Simulation summary

CuPtF6 [R-3] (+2% uniaxial strain along [0001]) was studied in r2SCAN meta-GGA, where its average DOS within approximately ±0.2 eV of the Fermi level equals 0.645 states/eV per atom, its spin polarization near E_F equals -100 %, its maximum spin magnetic moment on a single atom equals 0.792 μB, its strain-induced change in total energy equals 0.851 meV per atom and its uniaxial stress (+ tensile, − compressive) equals 1.198 GPa. CaCu2As2 [P-3m1] (on the lattice of CaMn2As2) was studied in PET-OMat-S (machine-learned potential), where its lowest ω_opt(Γ) (< 0 if imaginary) equals 73.00 cm-1. Zn3Al2S5Se [R3] was studied in r2SCAN+D3(BJ), where its average ε_∞ equals 5.069, its static refractive index n(0) averaged over directions equals 2.252 and its optical anisotropy Δn (n_e − n_o) equals 0.011. the hafnium zirconium lithium nitride Hf2ZrLiN [P4/mmm, no. 123] was studied in HSE06 hybrid DFT, where its average DOS within approximately ±0.2 eV of the Fermi level equals 0.394 states/eV per atom.